[DFT-r2SCAN] SnNb8C6As4 (P2/m): density = 7.03 g/cc, formation energy with respect to competing phases = 157 meV per atom, atomization energy per atom = 6.37 eV atom⁻¹, DOS(EF) = 0.55 per eV per atom
[DFT-r2SCAN] Ag3AuRu2S6O24 (P-1): mean atomic volume = 13.1 Å3/atom
[DFT-r2SCAN] Sc5Te4Se4(0 0 1) surface (P-1): surface energy per unit area = 0.18 J/m²
[r²SCAN+rVV10] ordered GeTe0.25Se0.75 (R3m), neutral Ge vacancy defect (VGe), germanium-rich environment: E_form = -0.24 eV
[DFT-r2SCAN] NbTi2N3 (P4/nmm): magnetic moment = 0.00 μB per atom
[r²SCAN+rVV10] Rh2Sn3S3 (R-3), (01-12) surface (remark: may be polar): surface energy per unit area = 1.27 J/m²
[r²SCAN+rVV10] YInS2 (P63/mmc), (0001) surface (remark: may be polar): surface energy per unit area = 0.75 J/m²
[r²SCAN+rVV10] Bi2SF4 (P-3m1): density = 6.54 g/cc, formation energy with respect to competing phases = 336 meV per atom, atomization energy per atom = 3.48 eV atom⁻¹
[DFT-r2SCAN] ZnY6Ca4Ge6 (P-31m): ΔEf = -0.80 eV atom⁻¹
[DFT-r2SCAN] CuNi3ScThLa2 (Pmm2): weighted surface energy of the Wulff shape = 0.87 J/m², Wulff area ratio A_{hkl}/A_total for the dominant form = 43 %, flatness of the Wulff construction = 1.76, Wulff shape elongation = 1.06, degree of sphericity of the equilibrium crystal habit = 0.86, ΔEf (5 nm particle) = -0.137 eV atom⁻¹
[r²SCAN+rVV10] GeSbAsO6 (P3): calculated direct gap Eg^dir = 2.88 eV
[DFT-HSE06] Bi3K4SbO12 (R3): calculated electronic band gap = 2.98 eV
[the study of a defect (r²SCAN, against HSE06's band edges)] HfBi4PbSr10O24 (P-1), Na atom occupying a Sr lattice site (NaSr): dopant defect formation energy with EF at the centre of the gap = 1.18 eV
[DFT-HSE06] WBa4O7 (P21/c): mean atomic volume = 17.4 Å3/atom
[r²SCAN+rVV10] HgBaS2(1 0 0) surface (I4/mcm): surface energy per unit area = 0.52 J/m²
[r²SCAN+rVV10] CuI(0 1 0) surface (Cmcm): surface energy per unit area = 0.10 J/m²